DFT results

With r2SCAN meta-GGA, we obtain for cubic Cu$_3$AsS$_4$ in P$\bar{4}$3m an elastic modulus c$_{11}$ of 106 GPa, an elastic modulus c$_{12}$ of 67.4 GPa and an elastic modulus c$_{44}$ of 42.7 GPa.

With r²SCAN+rVV10, we obtain for triclinic C$_{17}$H$_{22}$N$_2$O$_2$ in P1 an elastic modulus c$_{45}$ of 4.2 GPa, an elastic modulus c$_{46}$ of -0.9 GPa and an elastic modulus c$_{56}$ of -3.5 GPa.

Calculations on hexagonal Ca$_3$BiN in P6$_3$/mmc with r²SCAN+rVV10 yield an elastic modulus c$_{11}$ of 90.6 GPa, an elastic modulus c$_{12}$ of 20.6 GPa, an elastic modulus c$_{13}$ of 8.5 GPa, an elastic modulus c$_{33}$ of 121 GPa and an elastic modulus c$_{44}$ of 9.4 GPa.

Calculations on orthorhombic Sc$_6$Ir$_5$Ga in Immm with r2SCAN meta-GGA yield an elastic modulus c$_{11}$ of 267 GPa, an elastic modulus c$_{12}$ of 122 GPa, an elastic modulus c$_{13}$ of 92.6 GPa, an elastic modulus c$_{22}$ of 249 GPa, an elastic modulus c$_{23}$ of 119 GPa and an elastic modulus c$_{33}$ of 268 GPa.

With r2SCAN meta-GGA, we obtain for orthorhombic Y$_6$MgAl$_5$ in Cmmm an elastic modulus c$_{44}$ of 69.3 GPa, an elastic modulus c$_{55}$ of 70.7 GPa and an elastic modulus c$_{66}$ of 18.8 GPa.

Calculations on monoclinic BaSn$_2$O$_3$ in C2/c with r2SCAN meta-GGA yield an elastic modulus c$_{44}$ of 19.2 GPa, an elastic modulus c$_{55}$ of 18.7 GPa, an elastic modulus c$_{66}$ of 12.0 GPa, an elastic modulus c$_{15}$ of -7.0 GPa, an elastic modulus c$_{25}$ of -3.1 GPa and an elastic modulus c$_{35}$ of -6.3 GPa.

Calculations on tetragonal Co$_3$Ir in I4/mmm with r2SCAN meta-GGA yield an elastic modulus c$_{11}$ of 315 GPa, an elastic modulus c$_{12}$ of 185 GPa, an elastic modulus c$_{13}$ of 189 GPa, an elastic modulus c$_{33}$ of 320 GPa, an elastic modulus c$_{44}$ of 153 GPa and an elastic modulus c$_{66}$ of 151 GPa.

With r2SCAN meta-GGA, we obtain for orthorhombic YZr$_2$Ga in Cmcm an elastic modulus c$_{11}$ of 97.1 GPa, an elastic modulus c$_{12}$ of 59.7 GPa, an elastic modulus c$_{13}$ of 63.9 GPa, an elastic modulus c$_{22}$ of 124 GPa, an elastic modulus c$_{23}$ of 54.0 GPa and an elastic modulus c$_{33}$ of 91.6 GPa.